crystal; system; theory; remark; result
the gas-phase reaction Sc(N(CH3)2)3 → ScH(N(CH3)2)2 + CH3NCH2; -; ωB97M-V//PBE0-D3(BJ); "this method missed its lab check on main-group barriers; the saddle lies below the separated products"; activation enthalpy at 298 K (one step) 110.6 kJ/mol
gas-phase ligand substitution of NbBr5 with SiH3N(CH3)2, giving Nb(N(CH3)2)Br4 and releasing SiH3Br; -; PW6B95-D3(BJ)//ωB97X-D3(BJ); not checked against measurements; enthalpy of the singlet transition state relative to the separated reactants at 298 K 15.5 kJ/mol
gas-phase reaction W(NtBu)2H(NMe2) → W(NtBu)2 + HNMe2; -; ωB97M-V//PBE0-D3(BJ); "not checked against measurements; the saddle lies below the separated products"; "enthalpy of activation at 298 K (one step) 221.0 kJ/mol; ΔG^‡ for one step at 298 K, 1 bar 221 kJ/mol; ΔG^‡ for one step at 500 K, 1 bar 222 kJ/mol; ΔG^‡ for one step at 700 K, 1 bar 223 kJ/mol"
gas-phase reaction CF2CCHC(CF2)OH → CF2CCCCF2 + H2O; -; r2SCAN+rVV10//PBE0-D3(BJ); the same calculation in ωB97M-V missed its lab check on main-group barriers; activation enthalpy at 298 K (one step) 324.9 kJ/mol
the gas-phase addition OsO4 + SiH4 → OsH(O)3(SiH3O); -; r2SCAN-D4//ωB97X-D3(BJ); not checked against measurements; enthalpy of the singlet transition state relative to the separated reactants at 298 K 124.5 kJ/mol
gas-phase reaction HfCl3(NEt2) → HfCl3(NHEt) + C2H4; -; ωB97M(2)//PBE0-D3(BJ); not checked against measurements; enthalpy of activation at 298 K (one step) 327.4 kJ/mol
gas-phase reaction GeF4 + H2O → GeF3(OH) + HF; -; r2SCAN-D4//PBE0-D3(BJ); "not checked against measurements; the barrier from the reactants' complex may be much higher"; enthalpy of activation, ΔH‡, at T = 298 K for a single step, with separated reactants as the zero of enthalpy 34.6 kJ/mol
the gas-phase reaction V(NtBu)(OiPr)3 → V(NtBu)(OH)(OiPr)2 + propene; -; ωB97M(2)//PBE0-D3(BJ); not checked against measurements; enthalpy of activation at 298 K (one step) 255.8 kJ/mol
gas-phase reaction cyclo[C(CH3)(SiCl3)CHCHCHCH] → cyclo[C(CH2)CHCHCHCH] + SiHCl3; -; CCSD(T)//PBE0-D3(BJ); the same calculation in ωB97M-V missed its lab check on main-group barriers; activation enthalpy at 298 K (one step) 342.7 kJ/mol
gas-phase reaction Al(CH3CH(CH2)CH3)2(Me-amd) → Al(CH3CH(CH2)CH2)(Me-amd) + CH3CH(CH3)CH3; Me-amd: N,N'-dimethylacetamidinate; rev-vdW-DF2//PBE0-D3(BJ); the same calculation in ωB97M-V missed its lab check on main-group barriers; activation enthalpy at 298 K (one step) 217.6 kJ/mol
the gas-phase silylation MoH2Cp2 + SiH4 → MoH(SiH3)Cp2 + H2; -; PW6B95-D3(BJ)//ωB97X-D3(BJ); not checked against measurements; enthalpy of the singlet transition state relative to the separated reactants at 298 K 182.6 kJ/mol
the gas-phase reaction MoF4 + NH3 → MoF3(NH2) + HF; -; ωB97M(2)//PBE0-D3(BJ); "not checked against measurements; the saddle lies below the separated products; the barrier from the reactants' complex may be much higher"; enthalpy of activation, ΔH‡, at T = 298 K for a single step, with separated reactants as the zero of enthalpy 21.9 kJ/mol
gas-phase reaction Bi(NEt2)3 + NH3 → Bi(NH2)(NEt2)2 + HNEt2; -; r2SCAN-D4//PBE0-D3(BJ); "not checked against measurements; the barrier from the reactants' complex may be much higher"; enthalpy of activation, ΔH‡, at T = 298 K for a single step, with separated reactants as the zero of enthalpy 39.5 kJ/mol
gas-phase reaction W(NMe2)6 + NH3 → W(NH2)(NMe2)5 + HNMe2; -; PBE0-D3(BJ); "not checked against measurements; the barrier from the reactants' complex may be much higher"; "enthalpy of activation, ΔH‡, at T = 298 K for a single step, with separated reactants as the zero of enthalpy 246.3 kJ/mol; ΔS‡ (298 K, 1 bar), one step, relative to separated reactants -172 J/(mol K)"
gas-phase reaction RuBr3 + NH3 → RuBr2(NH2) + HBr; -; ωB97M(2)//PBE0-D3(BJ); "not checked against measurements; the products need a change of spin; the barrier from the reactants' complex may be much higher"; enthalpy of activation, ΔH‡, at T = 298 K for a single step, with separated reactants as the zero of enthalpy 56.3 kJ/mol
gas-phase conversion of BCl3 to BCl2OCH3 via protonolysis by CH3OH with release of HCl; -; CCSD(T)//ωB97X-D3(BJ); the same calculation in ωB97M-V missed its lab check on activation energies; enthalpy of the singlet transition state relative to the separated reactants at 298 K 24.8 kJ/mol
the gas-phase reaction ZnH2 + H2O → ZnH(OH) + H2; -; ωB97M(2)//PBE0-D3(BJ); "not checked against measurements; the barrier from the reactants' complex may be much higher"; enthalpy of activation, ΔH‡, at T = 298 K for a single step, with separated reactants as the zero of enthalpy 70.0 kJ/mol
gas-phase reaction GaMe2(OiPr) + NH3 → GaMe2(NH2) + iPrOH; -; CCSD(T)//PBE0-D3(BJ); "not checked against measurements; the saddle lies below the separated products; the reactants first form a complex; the barrier from the reactants' complex may be much higher"; enthalpy of activation, ΔH‡, at T = 298 K for a single step, with separated reactants as the zero of enthalpy -17.3 kJ/mol
gas-phase reaction Mg(OEt)2 + NH3 → Mg(NH2)(OEt) + EtOH; -; ωB97M-V//PBE0-D3(BJ); "not checked against measurements; the saddle lies below the separated products; the reactants first form a complex; the barrier from the reactants' complex may be much higher"; "enthalpy of activation, ΔH‡, at T = 298 K for a single step, with separated reactants as the zero of enthalpy -35.2 kJ/mol; activation Gibbs energy ΔG‡ at 298 K and 1 bar for a single step, with separated reactants as the zero of energy 9 kJ/mol; activation Gibbs energy ΔG‡ at 500 K and 1 bar for a single step, with separated reactants as the zero of energy 40 kJ/mol; activation Gibbs energy ΔG‡ at 700 K and 1 bar for a single step, with separated reactants as the zero of energy 71 kJ/mol"
gas-phase reaction Li(OtBu) → Li(OH) + Me2C=CH2; -; PBE0-D3(BJ); not checked against measurements; "enthalpy of activation at 298 K (one step) 235.8 kJ/mol; entropy of activation at 298 K and 1 bar (one step) 11 J/(mol K)"
the gas-phase reaction ZnMe(NHMe) → ZnHMe + HN=CH2; -; PBE0-D3(BJ); not checked against measurements; "enthalpy of activation at 298 K (one step) 173.7 kJ/mol; entropy of activation at 298 K and 1 bar (one step) -18 J/(mol K)"
gas-phase reaction SiH3Cl + H2O → SiH3(OH) + HCl; -; ωB97M-V//PBE0-D3(BJ); "not checked against measurements; the barrier from the reactants' complex may be much higher"; "enthalpy of activation, ΔH‡, at T = 298 K for a single step, with separated reactants as the zero of enthalpy 80.2 kJ/mol; activation Gibbs energy ΔG‡ at 298 K and 1 bar for a single step, with separated reactants as the zero of energy 121 kJ/mol; activation Gibbs energy ΔG‡ at 500 K and 1 bar for a single step, with separated reactants as the zero of energy 150 kJ/mol; activation Gibbs energy ΔG‡ at 700 K and 1 bar for a single step, with separated reactants as the zero of energy 177 kJ/mol"
gas-phase reaction In(OEt)3 → InH(OEt)2 + MeCHO; -; ωB97M(2)//PBE0-D3(BJ); not checked against measurements; enthalpy of activation at 298 K (one step) 129.8 kJ/mol
gas-phase reaction Sb(vinyl)3 → SbH(vinyl)2 + C2H2; -; CCSD(T)//PBE0-D3(BJ); not checked against measurements; enthalpy of activation at 298 K (one step) 294.9 kJ/mol
gas-phase reaction CH3CH2NHCH3 → CH3NH2 + C2H4; -; CCSD(T)//PBE0-D3(BJ); the same calculation in ωB97M-V missed its lab check on main-group barriers; activation enthalpy at 298 K (one step) 275.8 kJ/mol
the gas-phase ligand exchange MoO2F2 + SiH3N(CH3)2 → MoO2(N(CH3)2)F + SiH3F; -; r2SCAN-D4//ωB97X-D3(BJ); not checked against measurements; enthalpy of the singlet transition state relative to the separated reactants at 298 K -31.7 kJ/mol
the gas-phase ligand exchange SiHCl3 + BCl3 → SiCl4 + BHCl2; -; ωB97M-V//ωB97X-D3(BJ); not checked against measurements; enthalpy of the singlet transition state relative to the separated reactants at 298 K 116.1 kJ/mol
gas-phase reaction Se(NiPr2)2 → SeH(NiPr2) + iPrN=CMe2; -; r2SCAN-D4//PBE0-D3(BJ); not checked against measurements; enthalpy of activation at 298 K (one step) 124.3 kJ/mol
gas-phase silylation reaction WCl5 + Si2H6 → W(SiH3)Cl4 + SiH3Cl; -; r2SCAN-D4//ωB97X-D3(BJ); "not checked against measurements; strong spin-orbit coupling is left out"; doublet TS enthalpy relative to isolated reactants (T = 298 K) 96.0 kJ/mol
gas-phase reaction SiMeCl3 + NH3 → SiCl3(NH2) + CH4; -; CCSD(T)//PBE0-D3(BJ); "not checked against measurements; the barrier from the reactants' complex may be much higher"; enthalpy of activation, ΔH‡, at T = 298 K for a single step, with separated reactants as the zero of enthalpy 213.3 kJ/mol
the gas-phase reaction Ru(EtCp)(dmpd) + HF → Ru(EtCp)F + Hdmpd; dmpd: 2,4-dimethylpentadienyl; ωB97M-V//PBE0-D3(BJ); "not checked against measurements; the saddle lies below the separated products; the barrier from the reactants' complex may be much higher"; "enthalpy of activation, ΔH‡, at T = 298 K for a single step, with separated reactants as the zero of enthalpy 71.5 kJ/mol; activation Gibbs energy ΔG‡ at 298 K and 1 bar for a single step, with separated reactants as the zero of energy 114 kJ/mol; activation Gibbs energy ΔG‡ at 500 K and 1 bar for a single step, with separated reactants as the zero of energy 144 kJ/mol; activation Gibbs energy ΔG‡ at 700 K and 1 bar for a single step, with separated reactants as the zero of energy 174 kJ/mol"
protonolysis channel of the gas-phase TiI4 + (CH3)2NNH2 reaction leading to Ti(CH3N(CH3)NH)I3 + HI; -; PBE0-D3(BJ)//ωB97X-D3(BJ); "the same calculation in ωB97M-V missed its lab check on activation energies; the saddle lies below the separated products"; enthalpy of the singlet transition state relative to the separated reactants at 298 K -15.3 kJ/mol